Calculated properties

a-InGaZnO (In:Ga:Zn = 1:2:1), O atom (bonded to 3 In and 1 Zn; 3.56 Å from the defect) at interstitial H (charge -1; as a hydroxyl; nearest metals In at 2.5 Å, Zn at 2.6 Å, In at 2.7 Å, In at 2.7 Å and Zn at 2.8 Å) / LAK on r2SCAN geometries (remark: such values missed their lab check; a learned potential made the glass; it may ionize in a larger cell; metals trap two of the electrons, and in HSE06 such forms are almost never as stable as charge +1; includes a lasting rearrangement of the glass) / ¹⁷O quadrupolar coupling constant C_Q 3.14 MHz